{"compound": "FePb2Se2Te", "space_group": "No. 156", "method": "r²SCAN", "average DOS within approximately ±0.2 eV of the Fermi level [states/eV per atom]": 0.510, "spin polarization near E_F [%]": -90.91, "maximum spin magnetic moment on a single atom [μB]": 3.394}